First-principles data

At the r2SCAN level, the W$_{Hf}$–Mg$_{Hf}$ center in baddeleyite-type HfO$_{2}$ (charge state 0) (remark: such values missed their lab check, which had only other elements) shows an initial-state ΔE$_{B}$(Hf 4f), defective minus perfect crystal, for a single atom 4.4 Å from the defect centre (lower signed value of 2 site types there) of -0.22 eV and a Hf 4f BE shift vs. defect-free bulk in the initial-state approximation (single atom 4.4 Å from the defect centre, higher-valued of 2 environments at this distance) of -0.12 eV.